First-principles data

| Crystal | Case | Theory | Remark | Energy of the heaped or upright form less the flat-lying form [eV] |
|---|---|---|---|---|
| Mn_5/TiN(100) (clean surface) | unreacted adsorbed state | RPBE | the same calculation in r2SCAN+rVV10 missed its lab check | -0.82 |
| cluster of 4 Al atoms on the bare (0001) surface of α-Al₂O₃ | unreacted adsorbed state | GGA-PBEsol | the same calculation in r2SCAN+rVV10 missed its lab check; the flat form isn't level | -0.57 |
| Ni3 cluster on freestanding monolayer MoS₂ with one in 16 top S atoms missing | unreacted adsorbed state | rev-vdW-DF2 | the same calculation in r2SCAN+rVV10 missed its lab check | 1.46 |
| cluster of 6 Ir atoms on α-cristobalite SiO₂(101) terminated by 2.4 OSi(CH3)3 and 2.4 OH groups per square nanometer | unreacted adsorbed state | r2SCAN+rVV10 | this method missed its lab check; may include a change of the surface itself; an atom lies within the surface; rests on an intact structure that is metastable against reacting with the surface; the program warned about an electronic state; the flat form isn't level | -1.17 |